Computed values

At the HSE06 + spin-orbit coupling level, p-type carriers in α-NaOH (Cmcm, no. 63) shows a thermopower S with 1e+18 carriers/cm³ at 600 K of 821 uV/K, a thermopower S with 1e+19 carriers/cm³ at 600 K of 622 uV/K, a thermopower S with 1e+20 carriers/cm³ at 600 K of 425 uV/K and a thermopower S with 1e+21 carriers/cm³ at 600 K of 235 uV/K.
According to r²SCAN, Sr3Cu2O5 (Immm, no. 71) has a mean phonon frequency ⟨ω⟩ for Sr atoms of 151 cm⁻¹, a mean phonon frequency ⟨ω⟩ for Cu atoms of 217 cm⁻¹ and a mean phonon frequency ⟨ω⟩ for O atoms of 354 cm⁻¹.
At the r2SCAN + spin-orbit coupling level, p-type carriers in IrSe2 (Pnma, no. 62) (remark: The undoped crystal's own electrons and holes change the coefficient by 10 μV/K or more up to 10²¹ per cm³ at 300 K, up to 10²¹ at 600 K and up to 10²¹ at 900 K, and the second set's often at heavier doping and lower temperature too. Those values hang on the overlap, and on giving electrons and holes the same relaxation time. r2SCAN can close a real gap. HSE06 gives these bands no gap) shows a thermopower S with 1e+18 carriers/cm³ at 900 K of 16 uV/K, a thermopower S with 1e+19 carriers/cm³ at 900 K of 16 uV/K, a thermopower S with 1e+20 carriers/cm³ at 900 K of 18 uV/K and a thermopower S with 1e+21 carriers/cm³ at 900 K of 32 uV/K.
At the r2SCAN and r2SCAN+rVV10 level, BaAgBSe3 (C2/m, no. 12) (remark: has imaginary modes) shows a static k value of 13.9.
According to HSE06 + spin-orbit coupling, Cu2SiSe3 (Cmc21) has an intrinsic electrical conductivity divided by the relaxation time at 900 K of 0.00026 ×10¹⁸ per Ω m s.
At the r²SCAN level, BaCu2GeS4 (P3121) (at 300 K) shows a median free path of the heat carriers of 58 nm, a κ-weighted median phonon speed of 2.5 km s⁻¹ and a median heat-carrier lifetime of 17 ps.
At the r2SCAN+rVV10 level, Na8UO6 (R-3) shows a mean Na on-site force constant of 55 N/m, a mean U on-site force constant of 636 N/m and a mean O on-site force constant of 133 N/m.
At the r²SCAN level, YZnSn (P63/mmc) shows a percent expansion of the a axis for 1% volume expansion of 0.22 and a percentage lattice strain Δc/c at 1% volume dilatation of 0.55.
According to r²SCAN, TeO3 (R-3c, no. 167) has an rms vibrational amplitude of tellurium in the c direction at 298 K of 0.047 angstrom, a square root of the mean-square displacement (MSD) of Te along an axis normal to c at 298 K of 0.049 angstrom, an rms vibrational amplitude of oxygen in the c direction at 298 K of 0.077 angstrom and a square root of the mean-square displacement (MSD) of O along an axis normal to c at 298 K of 0.071 angstrom.
According to r²SCAN, BaCu(TeO3)2 (C2/c) (remark: without LO-TO splitting) has a highest-frequency Γ mode without LO–TO splitting of 789 cm⁻¹.
At the r2SCAN + spin-orbit coupling level, MgHfN2 (I41/amd, no. 141) shows an intrinsic electrical conductivity divided by the relaxation time at 600 K of 7.8e-05 ×10¹⁸ per Ω m s and an intrinsic electrical conductivity divided by the relaxation time at 900 K of 0.0059 ×10¹⁸ per Ω m s.
At the r²SCAN level, MgGa2SnN4 (I-42m, no. 121) shows a vibrational contribution to the free energy at 50 K of 75 meV per atom, a vibrational contribution to the free energy at 100 K of 74 meV per atom, a vibrational contribution to the free energy at 200 K of 67 meV per atom, a vibrational contribution to the free energy at 298 K of 53 meV per atom, a vibrational contribution to the free energy at 600 K of -23 meV per atom and a vibrational contribution to the free energy at 1000 K of -179 meV per atom.